Q: What does DFT-PBEsol give for Al2VO5 in Cmcm (remark: without LO-TO splitting)?
A: The highest Γ-point phonon frequency is 862 cm⁻¹.

Q: What does DD-RSH-CAM give for a neutral Ge-on-Zn antisite (4-fold site) in Zn4SnGeO8 in C2/m (28-atom cell)?
A: The computed ε(lowest unoccupied) − ε(highest occupied) is 1.883 eV.

Task: estimate the DFT-PBEsol result for a (1 1 0)-oriented tetragonal Fe2CoPt2Ni surface in P4mm, #99 (7.5 Å film).
Answer: magnetic moment 1.51 μ_B/atom

Task: estimate the DFT-PBEsol result for monoclinic Rh4CoNi5 in C2/m, #12.
Answer: K_0 242 GPa